With r2SCAN meta-GGA, we obtain for a (001)-oriented orthorhombic Ca3MgIn surface (Cmcm, #63) (10.9 Å film) a work function of 3.05 eV. With r2SCAN meta-GGA, we obtain for the (100) surface of W3MoC4 (Imm2) (4.3 Å film) a work function of 4.49 eV. Calculations on the (001) surface of HfPtGe (Pnma) (11.5 Å film) with WC yield a work function of 4.00 eV. With r2SCAN meta-GGA, we obtain for a (110)-oriented orthorhombic HfZrGe2 surface (Pmc2_1, #26) (9.4 Å film) a work function of 3.22 eV. With DFT-LDA, we obtain for the (100) surface of Sc3Zn7Ga2 (C2/m) (8.5 Å film) a work function of 3.45 eV. With r2SCAN+SOC, we obtain for a (11-20)-oriented rhombohedral Zr3N2 surface (R3m, #160) (4.8 Å film) a work function of 3.24 eV. Calculations on the (10-10) surface of Pt2AuSn6 (P-31m) (11.5 Å film) with DFT (PBEsol) yield a work function of 4.36 eV. Calculations on the (100) surface of CrRu2 (C2/m) (18.5 Å film) with v2-sregTM yield a work function of 4.51 eV. Calculations on a (100)-oriented orthorhombic TiPtSi2 surface (Pmn2_1, #31) (8.0 Å film) with r2SCAN meta-GGA yield a work function of 4.42 eV. With r2SCAN meta-GGA, we obtain for a (10-10)-oriented hexagonal La3FeGa3Ge2 surface (P-62m, #189) (12.3 Å film) a work function of 2.85 eV. With SOGGA, we obtain for a (110)-oriented cubic Cs2TaBr6 surface (Fm-3m, #225) (11.3 Å film) a work function of 3.72 eV. With MS1, we obtain for a (100)-oriented monoclinic VIr8Ni2 surface (C2/m, #12) (19.5 Å film) a work function of 4.81 eV.